DFT results

According to r2SCAN+rVV10, a single Co adatom on bare Si(100), with buckled dimers (p(2×2)) (remark: this method missed its lab check on barriers; the search for paths was incomplete; the adatom is metastable, as it's lower once it enters or rearranges the surface; it may sink or react before it hops; it lies within the top layers, so is no ordinary adatom; probably depends on the cell's size; assumes that the spin changes freely along the path) has a surface migration energy by the hopping mechanism, second easiest direction of 0.748 eV.